With optB88-vdW//rev-vdW-DF2, we obtain for the reaction Ru(Me-amd)2(CO)2* + H* → Ru(Me-amd)(CO)2* + HMe-amd* on Ru(10-15) (HMe-amd: N,N'-dimethylacetamidine, Me-amd: N,N'-dimethylacetamidinate) (remark: the same calculation in rev-vdW-DF2 missed its lab check; a lower path, on which other bonds change too, may exist; only an estimate, as no saddle converged; further bonds break past the saddle) an activation barrier from the separately adsorbed reactants of 1.18 eV.

With optB88-vdW//rev-vdW-DF2, we obtain for the reaction MoH2(EtCp)2* + H* → MoH2(EtCp)* + EtCpH* on Mo(110) (EtCpH: 1-ethylcyclopentadiene) (remark: the same calculation in rev-vdW-DF2 missed its lab check; a much lower path may exist; only an estimate, as no saddle converged) an activation barrier from the separately adsorbed reactants of 2.34 eV.